Computed values

rev-vdW-DF2 run on Nb2 S1 Se9 Sn3 in P3m1, +3% biaxial strain in the (0001) plane finished: average DOS within approximately ±0.4 eV of the Fermi level = 0.364 states/eV per atom, strain-induced change in total energy = 16.75 meV atom⁻¹, mean in-plane stress (negative in compression) = 3.562 GPa
MACE-MPA-0 (machine-learned potential) run on Er1 Na1 Te2 in R-3m finished: minimum optical phonon frequency ω_min at the Γ point (imaginary modes negative) = 86.55 1/cm
SCAN run on Hg2Cd2S3Se in Pmm2 finished: onset of the high-absorption region (α ≥ 10/μm) = 2.130 eV, optical reflectivity at a wavelength of 589 nm = 24.77 %, optical constant n at 589 nm = 2.899, extinction coefficient at 589 nm = 0.458, optical constant n at 193 nm = 2.000, extinction coefficient at 193 nm = 1.600
LAK run on ordered CdSnS0.5Te1.5 in P4mm finished: average DOS within approximately ±0.2 eV of the Fermi level = 0.240 states/eV per atom
HSE06+BSE run on fergusonite LuNbO4 in C2/c, -2% uniaxial strain along [010] (remark: doubtful) finished: E_b^exc of the direct-exciton ground state = 0.846 eV, spectral position of the lowest-energy bright exciton = 4.943 eV, index of refraction at 589 nm (excitons included) = 2.250
HSE06+D3(BJ) run on C14H6Br2O2 in P-1, at 8 GPa (remark: doubtful: the cell isn't fully relaxed) finished: theoretical minimum direct band gap = 1.707 eV, directionally averaged hole effective mass (harmonic mean) = 3.702 m_e
PBEsol run on Ce2 O6 Zr1 in P-3m1 finished: volume = 12.3 Å^3/atom
LDA run on Al1 Cu1 Ru1 Zr1 in F-43m finished: E_form = -0.44 eV per atom
rVV10 run on C5H7N3O3 in P21/c, at 2 GPa (remark: without LO-TO splitting) finished: highest-frequency Γ mode without LO–TO splitting = 3146 1/cm
WC run on ZrFe2Sn in Fm-3m finished: E_form = -0.27 eV per atom
r²SCAN+rVV10 run on C10H4Br2N4S4 in P21/c, at 3 GPa finished: theoretical minimum direct band gap = 1.339 eV
MACE-MPA-0 (machine-learned potential) run on B1 Co3 Sr1 in Imma finished: Hill shear modulus = 38.44 GPa, aggregate Young's modulus Y (VRH) = 101.3 GPa, Poisson's ratio from the Hill-averaged bulk and shear moduli = 0.318, polycrystalline longitudinal elastic wave velocity v_l = 4.866 km s⁻¹, shear sound speed (polycrystalline) = 2.512 km s⁻¹, θ_D^el = 339.5 K